Computed values

formula	symmetry	system	theory	remark	result	expt.
Nb₅B₂P	No. 69	As_P center, site fraction 1/4	r2SCAN meta-GGA	-	average DOS within approximately ±0.4 eV of the Fermi level 0.267 states/eV per atom	-
TlCuF₃(1 0 0) surface	No. 140	11.9 Å thick film	r2SCAN meta-GGA	-	average nearest-neighbor distance ⟨d_NN⟩ 2.062 Å; slab thickness between the outermost nuclei 11.32 Å; min. internuclear distance 1.812 Å	-
Au4In2SnSb	Pmm2	-	BLYP	-	E_form -0.2 eV per atom	-
Mg₄STe₃	No. 31	-	DFT-LDA	-	calculated largest E_g near the Fermi energy 2.145 eV; calculated occupied-unoccupied gap 2.145 eV	-
Cs₂La₂SnPbF₁₂	No. 143	-	r2SCAN meta-GGA	doubtful	hole effective mass m_h* harmonically averaged over directions 6.116 mₑ	-
Sc₂Ti₂N₃	No. 2	O_N center (next to 4 Sc and 2 Ti), site fraction 1/15	r2SCAN meta-GGA	-	lattice parameter a 3.122 Å; b 5.280 Å; unit-cell parameter c 5.489 Å; mean dopant-site bond length (CN = 6) 2.217 Å; volume change per atom -0.222 %	-
Sc2Zn2O5	R3m	Pb substituting for Sc (5-fold site), 1 in 8	PET-OMat-S (machine-learned potential)	-	substitution energy E_sub 8.0 eV	-
AuBi	-	(10-10) film, about 12 Å thick, with Pb for the outermost Bi	r2SCAN meta-GGA	-	average DOS within approximately ±0.2 eV of the Fermi level 0.286 states/eV per atom	-
pyrite-type GeN2	Pa-3	-	HSE06 hybrid DFT	-	calculated largest E_g near the Fermi energy 3.878 eV; calculated occupied-unoccupied gap 3.878 eV	-
ZnGa₂Se₄	No. 111	-	GW (G₀W₀@r2SCAN)	-	calculated largest E_g near the Fermi energy 2.239 eV; calculated occupied-unoccupied gap 2.239 eV	ZnGa2Se4 (phase not stated): band gap = 2.2 eV (298 K, approximate value)
cubic HfV₂O₇	No. 205	C_O center (next to 2 V), site fraction 1/28	optB88-vdW	-	net spin magnetisation per cell 2 μ_B	-
MgPb₂Se₃	No. 164	I_Se center (next to 6 Pb), site fraction 1/12	r2SCAN meta-GGA	doubtful	substitution energy E_sub 1.2 eV	-